When the reaction SiH4 → SiH3* + H* (opening one of the surface's Si-O bonds) on dried a-SiO₂ with strained, exposed Si sites and 1.4 free OH/nm² (1.45 nm² cell) is calculated with r²SCAN+rVV10 (remark: one patch of a glass that a learned potential made; the slab has a lower form), the Si-O distance at the transition state (a bond that the reaction forms) is 2.12 Å, the H-Si distance at the transition state (a bond that the reaction forms) is 1.68 Å, the Si-H distance at the transition state (a bond that the reaction breaks) is 1.59 Å, the O-Si distance at the transition state (a bond that the reaction breaks) is 1.79 Å, the lower bound on the transition state's imaginary frequency is 142 cm-1 and the zero-point correction to the transition-state energy (relative to the separated reactants) is 0.08 eV.
When the etch step (*Si)3SiH + MeOH(g) → (*Si)3Si(OCH3) + H2(g) (MeOH replacing H) on Si(111), with one H on each top Si atom (1.15 nm² cell) is calculated with r²SCAN+rVV10, the Si-O distance at the transition state (a bond that the reaction forms) is 1.89 Å, the H-H distance at the transition state (a bond that the reaction forms) is 1.12 Å, the O-H distance at the transition state (a bond that the reaction breaks) is 1.13 Å, the Si-H distance at the transition state (a bond that the reaction breaks) is 1.80 Å and the lower bound on the transition state's imaginary frequency is 1087 cm-1.